Simulation summary

When a Ga vacancy (V_Ga) in hexagonal gallium mononitride (charge -2, spin 1/2, about Cs symmetry, nucleus: Ga with 4 N at 1.85 to 1.98 Å, 3.86 Å from the atom with the most spin, mean of 2 alike) is calculated with hybrid DFT (HSE06), the e²qQ/h for ⁶⁹Ga is -30.5 MHz, the asymmetry of the EFG tensor is 0.19 and the integrated spin magnetization in the atom's Voronoi volume is -0.001 electrons.